[LAK on r2SCAN geometries] amorphous Ga-Zn oxide (Ga:Zn = 5:1), Ga atom (neighbours O at 1.81, 1.84 and 1.86 Å; nearest metal Ga at 2.84 Å; 1.74 Å from the defect) with the most spin in its sphere at an O vacancy with one H 2.3 Å away (charge 0; as H on metal; the missing O was bonded to 3 Ga; the metals nearest to the vacant site are Ga at 1.6 Å, Ga at 1.7 Å, Ga at 1.9 Å, Zn at 3.2 Å and Ga at 3.3 Å) (remark: not checked against measurements; a learned potential made the glass; the isotropic part lacks core polarization; this form is never the stable one in HSE06): isotropic ⁶⁹Ga hyperfine coupling = 1684 MHz, principal ⁶⁹Ga hyperfine value (smallest in size) = 1617 MHz, principal ⁶⁹Ga hyperfine value (middle in size) = 1618 MHz, principal ⁶⁹Ga hyperfine value (largest in size) = 1817 MHz
[r2SCAN] amorphous InGaZnO4 of low density (4.75 g/cm³), Ga atom (neighbours O at 1.81, 1.86, 1.87 and 1.88 Å; nearest metal Zn at 3.00 Å; 4.55 Å from the defect) at an O vacancy (charge +1; the missing O was bonded to 2 In and 1 Zn; nearest metals In at 2.1 Å, Zn at 2.4 Å, Zn at 2.8 Å, Zn at 3.7 Å and Ga at 4.0 Å) (remark: not checked against measurements; a learned potential made the glass; this method's Ga and In couplings were 30 to 70% too small in two measured radicals; the isotropic part lacks core polarization; this form is never the stable one in HSE06): isotropic ⁶⁹Ga hyperfine coupling = 85.0 MHz, principal ⁶⁹Ga hyperfine value (smallest in size) = 80.3 MHz, principal ⁶⁹Ga hyperfine value (middle in size) = 80.8 MHz, principal ⁶⁹Ga hyperfine value (largest in size) = 93.8 MHz